DFT results

crystal & case & method & remark & maximum shear stress along the interlayer sliding path [MPa] \\
\hline
bilayer GaS (parallel, AbbA BccB → AbbA CaaC sliding) & stacking order: bottom → top, anions: uppercase & rev-vdW-DF2 & not checked against measurements & 288 \\